First-principles data

Calculations on an O atom (bonded to 3 Ga at 1.84 to 1.97 Å) in low-density amorphous InGaZnO$_4$ (5.53 g/cm³) (pristine structure from quench run 3) with LAK on r2SCAN geometries (remark: such values missed their lab check; a learned potential made the glass) yield a quadrupole coupling C_Q of ¹⁷O of 4.14 MHz.